Calculated properties

BLYP predicts that lacunar spinel V₄GeSe₈ has an electronic DOS in a window of about ±0.4 eV centered on the Fermi energy of 0.442 states/eV per atom, a spin polarisation of the electronic states near the Fermi level of -35.36 % and a highest spin magnetic moment among all atomic sites of 1.138 Bohr magnetons.
BLYP gives Ti3TaNb2Ru6 [P-3m1] an electronic DOS in a window of about ±0.4 eV centered on the Fermi energy of 1.193 states/eV per atom.